Q: What does r2SCAN meta-GGA give for rhombohedral Al2W3V3 in R32, No. 155?
A: The ΔE_f is -0.17 eV/atom.

Task: estimate the r²SCAN+rVV10 result for triclinic C10H6N2O4S in P-1, No. 2.
Answer: electric field gradient (EFG) V_zz at sulfur nuclei -18.6 ×10²¹ V/m², S-site field-gradient asymmetry parameter 0.93, S quadrupolar coupling constant C_Q (absolute value) 31.3 MHz and highest-frequency S NQR line 17.7 MHz

Task: estimate the r²SCAN+U+rVV10 result for rhombohedral CrCl3 in R-3.
Answer: Cl quadrupolar coupling constant C_Q (absolute value) 26.0 MHz and highest-frequency Cl NQR line 13.2 MHz

Task: estimate the r2SCAN meta-GGA result for tetragonal PdRh2Ta in P4/mmm, No. 123.
Answer: 5d-projected electron count per Ta site in the occupied bands 3.7, DOS-weighted average of E − E_F over occupied Ta 5d states -3.44 eV, 4d-projected electron count per Rh site in the occupied bands 8.3, DOS-weighted average of E − E_F over occupied Rh 4d states -2.91 eV, 4d-projected electron count per Pd site in the occupied bands 9.1 and DOS-weighted average of E − E_F over occupied Pd 4d states -3.86 eV

Task: estimate the r2SCAN meta-GGA result for Ba8Zn in Fmmm.
Answer: ΔE_f 0.03 eV/atom

Q: What does r²SCAN+U give for Zn2V3O8 in P63mc?
A: The mean atoms-in-molecules (AIM) basin volume for Zn is 9.6 Å^3, the mean atoms-in-molecules (AIM) basin volume for V is 6.9 Å^3 and the mean atoms-in-molecules (AIM) basin volume for O is 12.2 Å^3.

Task: estimate the r2SCAN meta-GGA result for orthorhombic Zn2Pd2La3Ge4 in Immm, No. 71.
Answer: minimum palladium–germanium bond distance d_min 2.49 Å, minimum zinc–germanium bond distance d_min 2.57 Å, minimum lanthanum–palladium bond distance d_min 3.24 Å and minimum lanthanum–germanium bond distance d_min 3.25 Å

Q: What does r²SCAN+rVV10 give for triclinic C9H12LiNO3 in P-1, No. 2?
A: The electron DOS mass m_de is 5.3 m_0, the N_c at 300 K is 3.1e+20 per cm³, the energy separation to the next conduction band is 0.07 eV, the valence-band hole effective mass is 7.8 m_0, the density of states effective mass of holes is 10 m_0 and the effective DOS N_v (T = 300 K) is 8.1e+20 per cm³.

Q: What does r2SCAN meta-GGA give for Pd4In3Al in P4/mmm?
A: The imaginary part of the dielectric constant due to interband transitions at 3 eV is 9.0 and the imaginary part of the dielectric constant due to interband transitions at 5 eV is 7.0.

Q: What does r²SCAN+rVV10 give for monoclinic Bi5Ba5Sb2 in C2/m, No. 12?
A: The ΔE_f is -0.92 eV/atom.

Q: What does r2SCAN meta-GGA give for cubic ZnIrNbMg in F-43m, No. 216?
A: The linear pressure coefficient of E_g is 7.1 meV/GPa, the calculated band gap volume deformation potential is -1.19 eV, the calculated change in the smallest direct energy gap per unit volumetric strain is -1.62 eV and the bulk modulus is 168 GPa.

Q: What does r²SCAN+U give for rhombohedral ULi7O6 in R3, No. 146?
A: The μ_U is 0.89 μB.